Crystal	Space group	Theory	Magnetization M [μ_B/atom]
LiNbVMoB6	No. 62	r²SCAN	0.00